[DFT-r2SCAN] PdSrH3 in Pm-3m, no. 221: density = 5.85 g/cm³, energy above competing phases = -64 meV/atom, cohesive energy = 3.16 eV/atom, states at Fermi level = 0.13 per eV per atom